First-principles data

Compound & Theory & Remark & Result \\
\hline
adsorbed Rh monomer at a type-B step (triangular microfacet) on Hf(0001) & transition-state theory on r2SCAN+rVV10 with PBEsol's prefactor & this method missed its lab check on barriers; the slab's magnetism may be an artefact; only a scale, as the barrier is under 3 kT & rate per path of hopping along the step's foot (400 °C) 1.3e+11 s⁻¹ \\
single Au adatom at a close-packed step on the Pt(100) surface & transition-state theory on PBEsol with r2SCAN+rVV10's prefactor & the same calculation in r2SCAN+rVV10 missed its lab check on barriers & rate per path of hopping along the step's foot (25 °C) 47000 s⁻¹; rate per path of hopping along the step's foot (100 °C) 1.7e+06 s⁻¹; rate per path of hopping along the step's foot (250 °C) 1e+08 s⁻¹; rate per path of hopping along the step's foot (400 °C) 9.7e+08 s⁻¹ \\